Calculated properties

| Crystal | System | Theory | Remark | Bader charge of the Sc atom [e] | Total Bader charge of the ligands [e] | Outward displacement of the Sc atom [Å] | Length of the Sc atom's shortest bond to the surface [Å] | Number of the Sc atom's remaining bonds to the surface |
|---|---|---|---|---|---|---|---|---|
| ScF3(100) at its fivefold site | top Sc atom (originally bonded to 5 F) carrying 1 NH2 (the surface has 1 F fewer), 1.62 nm² cell | r²SCAN+rVV10 | includes a rearrangement of the surface | 2.25 | -0.62 | -0.02 | 2.01 | 5 |